HISS gives a defect pair of a substitutional Au atom and an interstitial Li atom (Au(Si)–Li(i)) in Si (net spin 2 μB at charge 0 and 1 μB at charge -1) (remark: the spin is unsure; such values missed their lab check) a classical (Franck-Condon) emission energy for radiative electron capture at charge 0 of 0.39 eV, an optical ionization energy (vertical) for electron detrapping from charge -1 of 0.63 eV, a vertical emission energy for recombination of a valence band hole with the defect in charge state -1 of 0.79 eV and a vertical photoionization energy for hole emission from charge state 0 of 1.03 eV. HISS predicts that a defect pair of S at the O position and a Ga monovacancy (S(O)–V(Ga)) in monoclinic Ga2O3 (on the Ga site with 4 O neighbours at a mean 1.84 Å and the O site with 3 Ga neighbours at a mean 1.87 Å, net spin 0 μB at charge +1 and 1 μB at charge 0) (remark: one charge is never the lowest (negative U); the same atoms are lower as another defect; a lower electronic state was found; it has rearranged away from the named sites; the host also self-traps holes; such values missed their lab check) has a vertical emission energy for recombination of a valence band hole with the defect in charge state 0 of 1.31 eV. DD-r2SCAN gives a defect pair of C at the O position and Si at the Hf position (C(O)–Si(Hf)) in monoclinic HfO2 (on the O site with 4 Hf neighbours at a mean 2.20 Å, net spin 1 μB at charge +1 and 0 μB at charge 0) (remark: it has rearranged away from the named sites; one charge is never the lowest (negative U); the host also self-traps holes; such values missed their lab check) a vertical emission energy for recombination of a valence band hole with the defect in charge state 0 of 2.86 eV and a vertical photoionization energy for hole emission from charge state +1 of 5.32 eV. HISS gives a defect pair of a C monovacancy and an interstitial H atom (V(C)–H(i)) in 4H-CSi [P63mc] (on the quasi-cubic site of C, net spin 0 μB at charge +1 and 1 μB at charge 0) (remark: such values missed their lab check) a classical (Franck-Condon) emission energy for radiative electron capture at charge +1 of 0.91 eV, an optical ionization energy (vertical) for electron detrapping from charge 0 of 1.89 eV, a vertical emission energy for recombination of a valence band hole with the defect in charge state 0 of 1.79 eV and a vertical photoionization energy for hole emission from charge state +1 of 2.77 eV. HISS gives C on O's site in HfZrO4 [Pc] (on the O site with 2 Hf + 2 Zr neighbours at a mean 2.19 Å, net spin 0 μB at charge +4 and 1 μB at charge +3, in a metastable form at charge +4) (remark: it has rearranged away from the named sites; the host also self-traps holes; such values missed their lab check) a vertical emission energy for recombination of a valence band hole with the defect in charge state +3 of 1.40 eV and a vertical photoionization energy for hole emission from charge state +4 of 4.66 eV. DFT-r2SCAN predicts that an Y monovacancy (V(Y)) in cubic O3Y2 [Ia-3] (on the Y site with 6 O neighbours at a mean 2.28 Å, net spin 0 μB at charge -1 and 1 μB at charge -2, in a metastable form at charge -1) (remark: one charge is never the lowest (negative U); a lower electronic state was found; such energies were too low in their lab check) has a classical (Franck-Condon) emission energy for radiative electron capture at charge -1 of 4.00 eV. HISS gives a substitutional Na atom (Na(C)) in diamond (C) (net spin 1 μB at charge -2 and 0 μB at charge -3) (remark: an unsure charge correction; such values missed their lab check) a classical (Franck-Condon) emission energy for radiative electron capture at charge -2 of 0.59 eV, an optical ionization energy (vertical) for electron detrapping from charge -3 of 0.90 eV, a vertical emission energy for recombination of a valence band hole with the defect in charge state -3 of 5.12 eV and a vertical photoionization energy for hole emission from charge state -2 of 5.42 eV.